## AgNaSn<sub>2</sub>Cl<sub>6</sub> [R3, No. 146]
HSE results
theoretical electronic band gap: 4.30 eV